DFT results

[DFT (r2SCAN)] Hf3Cu4Ge2 (P-62m): resistivity at 300 K = 61 μΩ cm